First-principles data

amorphous SiO2, one CO2 molecule / r2SCAN+rVV10 (remark: not checked against measurements; a learned potential made the glass) / median permeation activation energy EP (5 cells, maximum along the most favorable pathway through the glass, measured from the free gas): 0.56 eV / ZPE-corrected Ea for permeation (energy maximum on the lowest-barrier route through the amorphous solid, relative to the free gaseous permeant, median of 5 cells): 0.60 eV / activation energy for diffusion, from the most stable site to the top of the easiest path through the glass (median of 5 cells): 1.02 eV / ZPE-corrected Ea for diffusion (energy maximum on the lowest-barrier route through the amorphous solid, relative to the deepest site, median of 5 cells): 1.05 eV
porous carbon-doped oxide (SiCOH) with a methyl-to-silicon ratio of 2:3 (Si₂₇C₁₈O₄₅H₅₄ supercell), one HF molecule, diffusion bottleneck in a single cell, its center 2.18 Å from the closest atom of the guest-free glass, closest contact d(H···H) = 2.25 Å / PBE0-D3(BJ) on r2SCAN+rVV10 geometries (remark: not checked against measurements; the glass is a bond-switching model; a lower path may be missing) / overall permeation barrier along the optimal minimum-energy path (MEP) through the glass, referenced to the isolated gas species: -0.18 eV / ETS − E_min for diffusion (TS: highest point of the easiest path through the glass, min: lowest-energy site): 0.29 eV
hydrogenated amorphous silicon carbide (SiC:H) with 42% H (modelled as Si40C44H60), one NH3 molecule, at one cell's bottleneck, centred 1.47 Å from the nearest atom of the undisturbed glass, closest contact H to H 1.58 Å / PBE0-D3(BJ) on r2SCAN+rVV10 geometries (remark: not checked against measurements; the glass is a bond-switching model; a lower path may be missing) / overall permeation barrier along the optimal minimum-energy path (MEP) through the glass, referenced to the isolated gas species: 1.63 eV / ETS − E_min for diffusion (TS: highest point of the easiest path through the glass, min: lowest-energy site): 1.66 eV
hydrogenated amorphous silicon (a-Si:H) containing 10% hydrogen (H₁₂Si₁₀₈ supercell), one N2 molecule / r2SCAN on r2SCAN+rVV10 geometries (remark: not checked against measurements; a learned potential made the glass; for the intact gas, which may also react with the glass; may be too low, as a cell with no path isn't counted; in some cells the gas is partly an ion, which semilocal DFT favours) / median permeation activation energy EP (3 cells, maximum along the most favorable pathway through the glass, measured from the free gas): 2.81 eV / activation energy for diffusion, from the most stable site to the top of the easiest path through the glass (median of 3 cells): 2.10 eV
amorphous hydrogenated silicon nitride (SiN:H) with 20 atomic percent hydrogen (simulation cell Si₄₄N₆₂H₂₆), one Ne atom, at the bottleneck of one cell, in a ring of 9 Si and 9 N atoms, centered 1.43 Å from the nearest atom of the unperturbed glass, shortest contact Ne–H 1.96 Å / rev-vdW-DF2 on r2SCAN+rVV10 geometries (remark: not checked against measurements; the glass is a bond-switching model) / overall permeation barrier along the optimal minimum-energy path (MEP) through the glass, referenced to the isolated gas species: 1.04 eV / ETS − E_min for diffusion (TS: highest point of the easiest path through the glass, min: lowest-energy site): 1.01 eV
a-C:H network whose H atomic fraction is 36% (represented by C₉₆H₅₄), one HCl molecule, diffusion bottleneck in a single cell, its center 1.69 Å from the closest atom of the guest-free glass, closest contact d(H···H) = 2.07 Å / PBE0-D3(BJ) on r2SCAN+rVV10 geometries (remark: not checked against measurements; the glass is a bond-switching model; for the intact gas, which may also react with the glass) / overall permeation barrier along the optimal minimum-energy path (MEP) through the glass, referenced to the isolated gas species: 1.77 eV / ETS − E_min for diffusion (TS: highest point of the easiest path through the glass, min: lowest-energy site): 2.34 eV
borophosphosilicate glass (Si₂₈B₆P₄O₇₅, B:P:Si = 3:2:14), one HCl molecule, bottleneck geometry for a single cell: centre to nearest atom of the empty glass 1.49 Å, shortest guest–glass separation H···O 1.97 Å / r2SCAN+rVV10 (remark: not checked against measurements; the glass is a bond-switching model; for the intact gas, which may also react with the glass; the gas reacts beyond the saddle) / overall permeation barrier along the optimal minimum-energy path (MEP) through the glass, referenced to the isolated gas species: 1.76 eV / ETS − E_min for diffusion (TS: highest point of the easiest path through the glass, min: lowest-energy site): 2.34 eV / ZPE correction to the activation energy of permeation: 0.06 eV
Al₂O₃ in non-crystalline form, one N2 molecule, bottleneck geometry for a single cell: centre to nearest atom of the empty glass 1.42 Å, shortest guest–glass separation N···Al 1.99 Å / PBE0-D3(BJ) on r2SCAN+rVV10 geometries (remark: not checked against measurements; a learned potential made the glass; bonds of the glass change; for the intact gas, which may also react with the glass; one of the path's saddles is unconfirmed, so the barrier may be too low; a lower path may be missing) / overall permeation barrier along the optimal minimum-energy path (MEP) through the glass, referenced to the isolated gas species: 4.47 eV / ETS − E_min for diffusion (TS: highest point of the easiest path through the glass, min: lowest-energy site): 2.98 eV
organosilica glass (SiCOH) with equimolar CH3 and Si (model composition Si₂₂C₂₂O₃₃H₆₆), one triplet O2 molecule, bottleneck geometry for a single cell: centre to nearest atom of the empty glass 2.02 Å, shortest guest–glass separation O···H 2.43 Å / r2SCAN on r2SCAN+rVV10 geometries (remark: not checked against measurements; the glass is a bond-switching model; the search can miss sites where the gas takes an electron or reacts; a lower path may be missing) / overall permeation barrier along the optimal minimum-energy path (MEP) through the glass, referenced to the isolated gas species: 0.27 eV / ETS − E_min for diffusion (TS: highest point of the easiest path through the glass, min: lowest-energy site): 0.33 eV
organosilicate glass (SiCOH) with 25% of the bridging O atoms replaced by CH₂ (Si₃₂C₁₆O₄₈H₃₂ supercell), one H2O molecule / PBE0-D3(BJ) on r2SCAN+rVV10 geometries (remark: not checked against measurements; the glass is a bond-switching model) / median permeation activation energy EP (5 cells, maximum along the most favorable pathway through the glass, measured from the free gas): 0.08 eV / activation energy for diffusion, from the most stable site to the top of the easiest path through the glass (median of 5 cells): 0.55 eV
a-SiCN:H (39 at.% H, Si₃₆N₂₂C₂₈H₅₄), one Kr atom / rev-vdW-DF2 on r2SCAN+rVV10 geometries (remark: not checked against measurements; the glass is a bond-switching model) / median permeation activation energy EP (5 cells, maximum along the most favorable pathway through the glass, measured from the free gas): 1.00 eV / activation energy for diffusion, from the most stable site to the top of the easiest path through the glass (median of 5 cells): 1.03 eV
amorphous SiOCN with 11% H (modelled as Si40O40N18C10H14), one H2 molecule, at one cell's bottleneck, in a ring of 9 Si, 6 N and 3 O atoms, centred 1.67 Å from the nearest atom of the undisturbed glass, closest contact H to H 1.83 Å / rev-vdW-DF2 on r2SCAN+rVV10 geometries (remark: not checked against measurements; the glass is a bond-switching model) / overall permeation barrier along the optimal minimum-energy path (MEP) through the glass, referenced to the isolated gas species: 0.29 eV / ETS − E_min for diffusion (TS: highest point of the easiest path through the glass, min: lowest-energy site): 0.45 eV
glassy phosphosilicate network of composition Si₃₂P₄O₇₄ with 0.125 P atoms per Si, one H2O molecule, bottleneck geometry for a single cell: centre to nearest atom of the empty glass 2.32 Å, ring composition 6 Si, 1 P and 7 O, shortest guest–glass separation H···O 2.05 Å / PBE0-D3(BJ) on r2SCAN+rVV10 geometries (remark: not checked against measurements; the glass is a bond-switching model; one of the path's saddles is unconfirmed, so the barrier may be too low) / overall permeation barrier along the optimal minimum-energy path (MEP) through the glass, referenced to the isolated gas species: 0.12 eV / ETS − E_min for diffusion (TS: highest point of the easiest path through the glass, min: lowest-energy site): 0.64 eV
AlN in non-crystalline form, one Kr atom / r2SCAN+rVV10 (remark: not checked against measurements; a learned potential made the glass; in some cells a lower path may be missing, or the gas only turns or shifts at the saddle) / median permeation activation energy EP (5 cells, maximum along the most favorable pathway through the glass, measured from the free gas): 9.03 eV / ZPE-corrected Ea for permeation (energy maximum on the lowest-barrier route through the amorphous solid, relative to the free gaseous permeant, median of 5 cells): 9.06 eV / activation energy for diffusion, from the most stable site to the top of the easiest path through the glass (median of 5 cells): 5.59 eV / ZPE-corrected Ea for diffusion (energy maximum on the lowest-barrier route through the amorphous solid, relative to the deepest site, median of 5 cells): 5.59 eV
Si₄O₅N₂ in non-crystalline form, one NH3 molecule, bottleneck geometry for a single cell: centre to nearest atom of the empty glass 2.03 Å, ring composition 7 Si, 3 N and 4 O, shortest guest–glass separation H···O 1.94 Å / r2SCAN+rVV10 (remark: not checked against measurements; a learned potential made the glass; a lower path may be missing) / overall permeation barrier along the optimal minimum-energy path (MEP) through the glass, referenced to the isolated gas species: 1.48 eV / ETS − E_min for diffusion (TS: highest point of the easiest path through the glass, min: lowest-energy site): 2.34 eV / ZPE correction to the activation energy of permeation: 0.13 eV
SiO₂ glass with six Si atoms per OH group (represented by Si₃₆O₇₅H₆), one triplet O2 molecule, diffusion bottleneck in a single cell, its center 2.37 Å from the closest atom of the guest-free glass, closest contact d(O···O) = 2.64 Å / PBE0-D3(BJ) on r2SCAN+rVV10 geometries (remark: not checked against measurements; the glass is a bond-switching model; the search can miss sites where the gas takes an electron or reacts) / overall permeation barrier along the optimal minimum-energy path (MEP) through the glass, referenced to the isolated gas species: 0.28 eV / ETS − E_min for diffusion (TS: highest point of the easiest path through the glass, min: lowest-energy site): 0.53 eV